{"compound": "Nb2VRh", "space_group": "No. 123", "method": "PET-OMat-S (machine-learned potential)", "K0 [GPa]": 198}
{"compound": "CuZn2Si", "space_group": "Pmm2", "method": "DFT (PBEsol)", "K0 [GPa]": 92}
{"compound": "BaCaF4", "space_group": "No. 141", "method": "PET-MAD-S 1.6 (machine-learned potential)", "K0 [GPa]": 71}
{"compound": "NaLiSn2Br6", "space_group": "R3", "method": "DFT (PBEsol)", "K0 [GPa]": 18}
{"compound": "Ti4C2SiSn", "space_group": "No. 187", "method": "DFT (PBEsol)", "K0 [GPa]": 162}
{"compound": "Ti6SnSb2", "space_group": "No. 189", "method": "DFT (PBEsol)", "K0 [GPa]": 122}
{"compound": "KLiMg2Bi2", "space_group": "P4mm", "method": "DFT (PBEsol)", "K0 [GPa]": 18}
{"compound": "MgY2In", "space_group": "No. 225", "method": "r2SCAN meta-GGA", "K0 [GPa]": 56}
{"compound": "Mg2TeSe", "space_group": "P-4m2", "method": "DFT (PBEsol)", "K0 [GPa]": 42}
{"compound": "CaAl2As2", "space_group": "No. 166", "method": "DFT-LDA", "K0 [GPa]": 66}
{"compound": "Eu2NiPdZn2Al4", "space_group": "No. 38", "method": "DFT (PBEsol)", "K0 [GPa]": 81}
{"compound": "Sc3Pb", "space_group": "No. 194", "method": "r2SCAN meta-GGA", "K0 [GPa]": 67}
{"compound": "Hf2CSb", "space_group": "P63/mmc", "method": "SevenNet-l3i5 (machine-learned potential)", "remark": "doubtful: it relaxed to a cell whose proportions differ from the given one's by over 8%", "K0 [GPa]": 137}
{"compound": "Ta3Ti2CN4", "space_group": "No. 156", "method": "DFT (PBEsol)", "K0 [GPa]": 308}
{"compound": "Ag4HfTe3S", "space_group": "No. 8", "method": "DFT (PBEsol)", "K0 [GPa]": 47}
{"compound": "Cd3Hg2Zn3S8", "space_group": "No. 156", "method": "PET-MAD-S 1.6+D3(BJ) (machine-learned potential)", "K0 [GPa]": 65}
{"compound": "CsKZrF6", "space_group": "No. 149", "method": "r2SCAN meta-GGA", "K0 [GPa]": 16}
{"compound": "ScNaF4", "space_group": "No. 123", "method": "DFT (PBEsol)", "K0 [GPa]": 84}
{"compound": "dititanium nitride (Ti2N)", "space_group": "No. 63", "method": "GFN1-xTB (tight binding)", "remark": "doubtful: it relaxed to a cell whose proportions differ from the given one's by over 8%", "K0 [GPa]": 195}
{"compound": "BeCd3SeTe3", "space_group": "No. 160", "method": "SevenNet-0 (machine-learned potential)", "K0 [GPa]": 40}
{"compound": "CuHg2AlSe4", "space_group": "No. 82", "method": "DFT-LDA", "K0 [GPa]": 66}
{"compound": "Sr2LiSi", "space_group": "No. 38", "method": "MACE-MPA-0 (machine-learned potential)", "remark": "doubtful: it relaxed to a cell whose proportions differ from the given one's by over 8%", "K0 [GPa]": 29}
{"compound": "MgZn3Te2SSe", "space_group": "No. 38", "method": "DFT (PBEsol)", "K0 [GPa]": 54}
{"compound": "SnPt4S3Se7", "space_group": "No. 156", "method": "rVV10", "K0 [GPa]": 50}